Calculated properties

| Compound | Space group | Method | Result |
|---|---|---|---|
| Sr₂Cu(SeO₃)₂Cl₂ | P2₁/c, #14 | r2SCAN | m*h,b 8.4 m0; hole mass 7° off the a-axis 14 m0; m* of holes at 7° from the normal to (001) 31 m0 |
| In₂GaCrO₆ | R3, #146 | r2SCAN+U | calculated Eg 2.07 eV |
| La₃Ir₃Si₇ | Amm2, #38 | r2SCAN | mean atomic volume 18.9 Å3/atom |
| NiRuP6 | C2/m | r2SCAN | partial DOS of Ni 3d states at EF per eV and Ni atom 0.15; partial DOS of Ru 4d states at EF per eV and Ru atom 0.050; partial DOS of P 3p states at EF per eV and P atom 0.041 |
| LaPt₄Ag | F4̄3m, #216 | r2SCAN | calculated Eg 0.00 eV |
| Mo4Rh3Pt2 | C2/m | r2SCAN | interband ε2 at 0.5 eV 138; interband ε2 at 0.75 eV 93; interband ε2 at 1 eV 66; interband ε2 at 1.25 eV 54; interband ε2 at 1.5 eV 48; interband ε2 at 2 eV 38 |
| Sc4Pt2Ag | R-3m | r2SCAN | partial DOS of Sc 3d states at EF per eV and Sc atom 0.79; partial DOS of Pt 5d states at EF per eV and Pt atom 0.16; partial DOS of Ag 4d states at EF per eV and Ag atom 0.13 |
| Pd₃In₂Bi₂ | R3̄m, #166 | r2SCAN+rVV10 | elastic stiffness constant C11 132 GPa; elastic stiffness constant C12 77.9 GPa; elastic stiffness constant C13 45.7 GPa; elastic stiffness constant C33 52.4 GPa; elastic stiffness constant C44 18.8 GPa; elastic stiffness constant C14 -0.2 GPa |
| AgSeF₅ | Pnma, #62 | r2SCAN+rVV10 | ⟨q_Bader⟩(Ag) 0.85 e; ⟨q_Bader⟩(Se) 2.43 e; ⟨q_Bader⟩(F) -0.66 e |
| C₇H₉CuNO₇P₂ | P1̄, #2 | r2SCAN+rVV10 | elastic stiffness constant C24 -0.8 GPa; elastic stiffness constant C25 -5.8 GPa; elastic stiffness constant C26 9.6 GPa; elastic stiffness constant C34 9.5 GPa; elastic stiffness constant C35 -2.2 GPa; elastic stiffness constant C36 4.3 GPa |
| URu₄B₄ | I4₁/acd, #142 | r2SCAN | product of resistivity and electron mean free path along the least favourable axis 695 ×10⁻¹⁶ Ω m² |
| Sr₂ScAlO₅ | Cmc2₁, #36 | r2SCAN shifted to the HSE06 gap | refractive index na at 589 nm 1.86; refractive index at 589 nm for light polarized along b 1.85; refractive index along the c axis at 589 nm 1.82 |